Formula  Symmetry  System  Theory  Remark  Result
reaction H2* + F* → HF* + H* on Ru(0001) precovered with 11.8 F per nm²  -  slab cell with a surface area of 1.02 nm²  harmonic transition-state theory on optB88-vdW//rev-vdW-DF2  the same calculation in rev-vdW-DF2 missed its lab check on clean surfaces' barriers  common logarithm of the rate constant of the forward reaction in s⁻¹ per site, at 200 °C and unit coverages 2.1; common logarithm of the rate constant of the forward reaction in s⁻¹ per site, at 300 °C and unit coverages 3.4; common logarithm of the rate constant of the forward reaction in s⁻¹ per site, at 400 °C and unit coverages 4.3
wurtzite GaN  P63mc  Cd on Ga's site next to S on N's site, in its lowest form at each charge  hybrid DFT (HSE06)  not checked against measurements  (0/+) defect level above the top of the valence band 0.11 eV; shift per unit pressure of the (+1/0) defect level measured from the valence band edge, ET − EV -3 meV/GPa; rate of change with pressure of EC − ET for the (+1/0) level 41 meV/GPa
the aqueous cleavage of the Si-O bond of Si(OH)3-OH by water (helped by NH3)  -  3 further explicit waters, etchant at 1 mol/L, associative path  ωB97M-V/C-PCM//B3LYP-D4  this method missed its lab check  Gibbs free energy barrier at 25 °C (largest rise from the reactants or any preceding minimum) 60.3 kJ mol⁻¹; log10 of the Eyring rate constant per bond (s⁻¹) at 25 °C and 1 M etchant 2.2
amorphous HfO2 with 6.7 F per nm²  -  ligand transfer F* + HI → I* + HF, which hands I to a top Hf atom (originally bonded to 5 F and 1 O), 1.19 nm² cell  r²SCAN+rVV10  this method missed its lab check on barriers; a more strongly bound state lies off this path; one patch of a glass that a learned potential made; the barrier may be largely the molecule's release from another site; the products lie above the transition state; the saddle covers only part of the step; the surface is metastable, as it has a lower form  overall barrier including desorption (largest rise from any state to a later one) 0.89 eV
SrZrO3 perovskite (2 In_Zr + 1 O vacancy per 8 f.u.)  -  minimum-energy configuration among those sampled, fully optimized, Pm symmetry, a ≤ b ≤ c in pseudocubic notation, monodomain, clamped-cell response at 0 K  r²SCAN+rVV10 with PBEsol's Born charges and ε∞  this method missed its lab check  min. principal dielectric constant (static) 23.9; second-largest eigenvalue of the total (electronic + ionic) dielectric tensor 27.6; largest principal zero-frequency dielectric constant 30.7
an Al vacancy near the interface of SiO2 on the polar faces of Al0.25Ga0.75N  -  1.4 Å into the Al0.25Ga0.75N from interface 2, the N face, (000-1), of Al0.25Ga0.75N against SiO2, at a site bonded to 4 N  hybrid DFT (HSE06)  one site in one model; one charge is only metastable; the defect moves or rebonds away from this site; includes a wider rearrangement of the stack; this method missed its lab check  Franck–Condon (vertical) charge transition level, +4 → +3, above the Al0.25Ga0.75N valence band edge 0.55 eV; ionic relaxation energy in charge state +3 after a vertical transition from charge state +4 0.84 eV; total mass-weighted displacement, +4/+3 1.9 amu^½ Å
GaAlAs2 (P-4m2) with C on 12.5% of the Ga sites (1.4×10²¹ cm⁻³)  -  ordered alloy, periodic array of neutral dopants, at the undoped r2SCAN lattice, no spin-orbit coupling  HSE06 on r²SCAN geometries  not checked against measurements; unreliable, as the coarse k-mesh may polarize the carriers falsely; its carriers are neither clearly free nor bound  valence band edge spin splitting (minority minus majority) 0.015 eV
HCHO* dissociation to HCO* and H* on the Ir(111) surface at a Cp precoverage of 1.9 nm⁻²  -  slab cell with a surface area of 1.61 nm²  optB88-vdW//rev-vdW-DF2  the same calculation in rev-vdW-DF2 missed its lab check on clean surfaces' barriers; the layer has a lower arrangement that the search missed; the saddle is mainly another motion than the bond's breaking  intrinsic activation energy of the surface step, from the adsorbed reactant 0.17 eV; Ea,rev (from separately adsorbed products) 0.73 eV
tetragonal Al2Cu  I4/mcm  randomly distributed substitutional Si on Al sites, 2.9 defects per 100 lattice sites, i.e. 4% of the Al sublattice  r²SCAN on PBEsol geometries  -  N(EF) 0.30 states/(eV atom)
gas-phase ligand exchange PtH(CH3)2Cp + SiH4 → PtH2(CH3)Cp + SiH3CH3  -  -  PW6B95-D3(BJ)//ωB97X-D3(BJ)  not checked against measurements  molar reaction enthalpy ΔrH at T = 298 K -59.8 kJ mol⁻¹
the reaction CH2CHCHCH* + O* → CH2CHCCH* + OH* on Rh(100)  -  -  rev-vdW-DF2  this method missed its lab check  Ea relative to separately adsorbed reactants 1.26 eV
zircon-type HfO4Si  -  Co_Hf, charge -3, spin 1, about C2v symmetry, nucleus: O with 1 Si at 1.63 Å and 2 Hf at 2.05 to 2.38 Å, 4.57 Å from the atom with the most spin, mean of 2 alike  r²SCAN on HSE06 geometries  -  ¹⁷O quadrupolar coupling constant CQ -2.74 MHz; spin density integrated over the atom's Voronoi cell 0.002 electrons